Calculated properties

Q: What does DFT-r2SCAN give for B4 Mo1 Os1 (Pnma, orthorhombic)?
A: The volume per atom is 9.2 Å³ per atom.

Q: What does DFT-r2SCAN give for N8 W7 (P6₃/mmc, hexagonal)?
A: The volume per atom is 10.4 Å³ per atom.

Q: What does DFT-PBEsol give for Cu6 Sn5 (C2/m, monoclinic)?
A: The theoretical density is 8.42 g/cc, the decomposition energy (negative if stable) is 16 meV atom⁻¹ and the electronic DOS g(EF) is 0.33 per eV per atom.
When Cu6 Sn5 (η, P63/mmc) is measured, the density is 8.27 g/cm³.

Q: What does DFT-r2SCAN give for the (011̄2) surface of Cu8 Y1 (R3̄m, rhombohedral)?
A: The surface energy γ is 1.56 J/m2.